- amorphous In-Ga-O with In:Ga = 3:1, O atom (bonded to 3 In; to 4 In without the defect; 1.60 Å from the defect) at interstitial H (charge +1; as a hydroxyl; nearest metals In at 2.6 Å, In at 2.6 Å, In at 2.6 Å, In at 2.8 Å and In at 3.2 Å): r2SCAN (remark: such values missed their lab check; a learned potential made the glass; includes a lasting rearrangement of the glass) ¹⁷O C_Q -1.71 MHz, electric field gradient asymmetry parameter 0.49
- shorted parallel-plate capacitor made of (0001)-oriented WZ Al₀.₆₇Sc₀.₃₃N and (111)-oriented, titanium-terminated TiN electrodes, 8 cation planes thick, ordered alloy with zigzag chains of the rarer cation, rock-salt TiN strained to fit the film, single domain, with 1/3 O added for each outermost cation at its top interface, polarized toward the top interface: RPBE on r2SCAN+rVV10 geometries (remark: not checked against measurements; the electrode is strained by up to 5.6%; includes any change in the interface's reconstruction) oxidation energy of the stoichiometric interface (relative to O₂ at 0 K, uncorrected) -4.37 eV per O added
- zinc-blende GaP in F-43m, Nb on Ga's site, net spin 1 μB at charge +1 and 2 μB at charge 0: DD-r2SCAN (remark: such barriers missed their lab check, and real ones can be far lower) ΔEb for hole capture, q = 0 (classical, from potential energy curves along the configuration coordinate) 0.33 eV, Marcus barrier for valence-band hole capture by the 0 charge state 0.30 eV
- one Se atom on a suspended h-BN monolayer with a B-centred tetravacancy (the B and its three nearest neighbours removed), at its landing site: HSE06-D3(BJ) on r2SCAN+rVV10 geometries (remark: bonds of the sheet break open) calculated Eg at Γ (68-atom periodic sheet) 4.03 eV
- RP-phase Ca₄Hf₃O₁₀, P21/c phase, (001) film, biaxial strain of 0%: r2SCAN+rVV10 (remark: not checked against measurements; the Ruddlesden-Popper cell can't hold tilts that may lower it) O contribution to the valence band maximum 0.93, Hf contribution to the valence band maximum 0.05, normalised weight w_Hf at the conduction band edge 0.76, normalised weight w_Ca at the conduction band edge 0.16, normalised weight w_O at the conduction band edge 0.08
- rhombohedral perovskite LaAlO₃, pair made of an Al-site vacancy and an interstitial H atom (V_Al–Hᵢ), net charge -2 e: r2SCAN (remark: such values missed their lab check, which had only other elements) La 3d BE shift vs. the defect-free crystal in the initial-state approximation (single atom 3.0 Å from the defect centre, 3rd highest in value of 3 environments at this distance) -0.32 eV, initial-state La 3d BE shift vs. pristine bulk (2-atom average, 3.0 Å from defect center, 2nd highest value of 3 site types there) -0.23 eV, lanthanum 3d initial-state core-level shift (CLS) in binding energy with respect to the pristine crystal, for the one atom with the highest value among 3 inequivalent types 3.0 Å from the center of the defect -0.17 eV, initial-state Al 2p BE shift vs. pristine bulk (one atom, 3.3 Å from defect center) 0.11 eV, mean initial-state La 3d binding energy shift of 4 atoms at 3.4 Å from the defect centre, relative to the pristine crystal -0.30 eV, initial-state Al 2p BE shift vs. pristine bulk (one atom, 3.9 Å from defect center) -0.48 eV
- amorphous In-Zn-O with In:Zn = 5:1, O atom (bonded to 4 In; 2.55 Å from the defect) at an O vacancy holding two H (charge 0; as two H on metals; the missing O was bonded to 2 In and 1 Zn; nearest metals Zn at 1.9 Å, In at 2.2 Å, In at 2.4 Å, Zn at 3.2 Å and In at 3.4 Å): HSE06 on r2SCAN geometries (remark: such values missed their lab check; a learned potential made the glass; the structure isn't a minimum in HSE06) ¹⁷O C_Q -3.65 MHz
- diamond-cubic Ge, Ga-vacancy complex (Ga_Ge–V_Ge), at the measured lattice, charge 0, spin 1/2, about Cs symmetry, nucleus: Ge with 4 Ge at 2.45 to 2.48 Å, 5.91 Å from the atom with the most spin, mean of 2 alike: PBEsol on HSE06 geometries (remark: sensitive to the k-mesh; rough, as it's sensitive to the k-mesh; the isotropic part lacks core polarization) isotropic hyperfine coupling A_iso of the ⁷³Ge nucleus -11.9 MHz, uniaxial part (A∥ − A_iso)/2 of the Ge-73 hyperfine tensor -0.82 MHz
- the gas-phase ligand exchange TiH3F + BH3 → TiH4 + BH2F: ωB97X-D3(BJ) length of the newly formed Ti–H bond in the first product 1.69 Å, MBO of the newly formed Ti–H bond in product 1 0.97, q_Ti (Hirshfeld, product 1) 0.57 e, B–F internuclear separation for the new bond in the second-listed product 1.32 Å, Mayer's bond order for the new boron-fluorine bond in the second-listed product 1.21, Hirshfeld charge at the B center of the second product 0.26 e
- Sn interstitial in a-Cu₅₀Zr₅₀, seeded in the largest open-volume sites and relaxed, site-averaged: r2SCAN (remark: not checked against measurements; a learned potential made the glass; other atoms move most in some hops) E_sol at the saddle point of the easiest hop, referenced to bulk Sn 0.58 eV
- the reaction SiH4* → SiH3* + H* on Si-terminated Mo3Si(110) precovered with 3.0 CO per nm², 1.35 nm² cell: RPBE//rev-vdW-DF2 (remark: not checked against measurements) surface reaction energy ΔE, each adsorbate in its own cell 0.19 eV
- adsorbed CoH(PF₃) on Co/Si-terminated CoSi₂(110): RPBE//rev-vdW-DF2 (remark: the same calculation in rev-vdW-DF2 missed its lab check) E_form using solid Co and HF, PH₃ and H₂ gases as references -2.42 eV